Computed values

At the DFT (LDA) level, AgCuF4 (P21/c) shows a cell parameter a of 4.954 angstrom, a lattice parameter b of 5.229 angstrom, a c-axis lattice parameter of 5.323 angstrom, a ρ of 5.970 g/cm^3, a mean nearest-neighbour distance of 1.887 angstrom and a β (conventional cell) of 93.56 °.